Q: What does r2SCAN give for CaY3Ir8 (R3m)?
A: The plasma frequency is 2.99 eV, the root-mean-square Fermi velocity is 2.93 ×10⁵ m/s, the interconnect figure of merit ρλ is 17.2 ×10⁻¹⁶ Ω m², the ħω_p,min is 2.92 eV, the highest plasma frequency ωp in any direction is 3.03 eV and the resistivity scaling figure of merit ρλ for the best axis is 16.7 ×10⁻¹⁶ Ω m².

Task: estimate the r2SCAN result for epsilon-diiron nitride.
Answer: plasma frequency 2.69 eV, root-mean-square Fermi velocity 2.47 ×10⁵ m/s, interconnect figure of merit ρλ 18.0 ×10⁻¹⁶ Ω m², ħω_p,min 2.52 eV, highest plasma frequency ωp in any direction 2.99 eV and resistivity scaling figure of merit ρλ for the best axis 15.2 ×10⁻¹⁶ Ω m²

Task: estimate the r2SCAN result for CrPt4CuGa2 (P4/mmm).
Answer: plasma frequency 3.96 eV, root-mean-square Fermi velocity 4.43 ×10⁵ m/s, interconnect figure of merit ρλ 16.2 ×10⁻¹⁶ Ω m², ħω_p,min 3.66 eV, highest plasma frequency ωp in any direction 4.51 eV and resistivity scaling figure of merit ρλ for the best axis 13.4 ×10⁻¹⁶ Ω m²

Task: estimate the r2SCAN result for EuBiO2F (P21/m).
Answer: plasma frequency 1.27 eV, root-mean-square Fermi velocity 0.96 ×10⁵ m/s, interconnect figure of merit ρλ 65.8 ×10⁻¹⁶ Ω m², ħω_p,min 0.50 eV, highest plasma frequency ωp in any direction 2.06 eV and resistivity scaling figure of merit ρλ for the best axis 36.2 ×10⁻¹⁶ Ω m²

Q: What does r2SCAN give for Eu₆OsO₁₂ (R3̄, rhombohedral)?
A: The plasma frequency is 0.52 eV, the root-mean-square Fermi velocity is 0.43 ×10⁵ m/s, the interconnect figure of merit ρλ is 87.3 ×10⁻¹⁶ Ω m², the ħω_p,min is 0.50 eV, the highest plasma frequency ωp in any direction is 0.56 eV and the resistivity scaling figure of merit ρλ for the best axis is 76.1 ×10⁻¹⁶ Ω m².

Q: What does r2SCAN give for Fe₄Pd₃Pt (Pmma, orthorhombic)?
A: The plasma frequency is 5.46 eV, the root-mean-square Fermi velocity is 4.85 ×10⁵ m/s, the interconnect figure of merit ρλ is 11.0 ×10⁻¹⁶ Ω m², the ħω_p,min is 5.44 eV, the highest plasma frequency ωp in any direction is 5.47 eV and the resistivity scaling figure of merit ρλ for the best axis is 10.1 ×10⁻¹⁶ Ω m².

Q: What does r²SCAN+rVV10 give for TaMo2Te6 (C2/m)?
A: The plasma frequency is 0.95 eV, the root-mean-square Fermi velocity is 2.04 ×10⁵ m/s, the interconnect figure of merit ρλ is 118 ×10⁻¹⁶ Ω m², the ħω_p,min is 0.60 eV, the highest plasma frequency ωp in any direction is 1.16 eV and the resistivity scaling figure of merit ρλ for the best axis is 82.1 ×10⁻¹⁶ Ω m².

Q: What does r2SCAN give for Y₃Ru₄Si₁₂ (Cmce, orthorhombic)?
A: The plasma frequency is 1.82 eV, the root-mean-square Fermi velocity is 3.19 ×10⁵ m/s, the interconnect figure of merit ρλ is 51.5 ×10⁻¹⁶ Ω m², the ħω_p,min is 1.77 eV, the highest plasma frequency ωp in any direction is 1.85 eV and the resistivity scaling figure of merit ρλ for the best axis is 50.7 ×10⁻¹⁶ Ω m².

Q: What does r²SCAN+U give for CoAm₂O₄ (P1̄, triclinic)?
A: The plasma frequency is 1.63 eV, the root-mean-square Fermi velocity is 1.78 ×10⁵ m/s, the interconnect figure of merit ρλ is 52.9 ×10⁻¹⁶ Ω m², the ħω_p,min is 0.49 eV, the highest plasma frequency ωp in any direction is 2.31 eV and the resistivity scaling figure of merit ρλ for the best axis is 27.0 ×10⁻¹⁶ Ω m².

Task: estimate the r2SCAN result for ScSe (P-6m2).
Answer: plasma frequency 2.31 eV, root-mean-square Fermi velocity 3.88 ×10⁵ m/s, interconnect figure of merit ρλ 37.2 ×10⁻¹⁶ Ω m², ħω_p,min 2.23 eV, highest plasma frequency ωp in any direction 2.47 eV and resistivity scaling figure of merit ρλ for the best axis 32.9 ×10⁻¹⁶ Ω m²

Q: What does r2SCAN give for Hf2Cr3Ir (P63/mmc)?
A: The plasma frequency is 2.30 eV, the root-mean-square Fermi velocity is 2.14 ×10⁵ m/s, the interconnect figure of merit ρλ is 22.2 ×10⁻¹⁶ Ω m², the ħω_p,min is 2.26 eV, the highest plasma frequency ωp in any direction is 2.38 eV and the resistivity scaling figure of merit ρλ for the best axis is 20.9 ×10⁻¹⁶ Ω m².

Task: estimate the r2SCAN result for SrNi₂In₃ (Cmcm, orthorhombic).
Answer: plasma frequency 3.71 eV, root-mean-square Fermi velocity 4.37 ×10⁵ m/s, interconnect figure of merit ρλ 17.1 ×10⁻¹⁶ Ω m², ħω_p,min 3.18 eV, highest plasma frequency ωp in any direction 4.16 eV and resistivity scaling figure of merit ρλ for the best axis 14.2 ×10⁻¹⁶ Ω m²